{"formula": "Ge2Na3Te6U", "sg": "C2/m", "xc": "r²SCAN+rVV10 shifted to the HSE06 gap", "refractive index in the long-wavelength limit": 3.45, "optical permittivity ε_opt": 11.9, "n at 589 nm": 3.64, "zero-frequency electronic birefringence Δn(0)": 0.718, "double refraction for 589 nm light": 0.866, "photon energy at which the direct absorption coefficient reaches 1 μm⁻¹ [eV]": 1.03}
{"formula": "intermetallic Sc3RhAl2", "sg": "P4/mmm", "xc": "DFT (r2SCAN)", "density of states at the Fermi energy [per eV per atom]": 0.42}
{"formula": "EuC2O2N2", "sg": "R3c", "xc": "DFT (r2SCAN)", "E_form [eV/atom]": -1.33}
{"formula": "EuO7Si2Th", "sg": "C2", "xc": "r²SCAN shifted to the HSE06 gap", "calculated onset energy in excess of the band gap Eg [eV]": 0.69, "photon energy at which the direct absorption coefficient reaches 10 μm⁻¹ [eV]": 3.24, "direct optical absorption coefficient α at λ = 589 nm [per μm]": 0.00, "maximum theoretical PV efficiency for a 0.5-micrometer-thick absorber (direct absorption only) [%]": 6.8}